* ZnNi2O4 in I41/a: Boltzmann equation in r2SCAN+U proportion of κ$_{lat}$ due to intermode phonon tunnelling at 300 K (Boltzmann transport, r²SCAN+U) 2.00 %, mean phonon Γ/ω at 300 K (r2SCAN+U BTE) 1.00 %
* RbNa$_2$Ca$_2$Nb$_5$O$_{16}$ in P4/mmm: HSE06 hybrid DFT calculated minimum direct band gap 3.74 eV, ρ 4.41 g/cm^3, ΔE vs. competing phases 37 meV atom⁻¹